{"formula": "CrWMo2Pt8", "sg": "#139", "xc": "PBEsol+SOC", "remark": "doubtful: it includes the strain energy of another functional's geometry", "ΔH_mix relative to WMoPt4 (P4/mmm) and CrMoPt4 (P4/mmm) [meV atom⁻¹]": -5.907}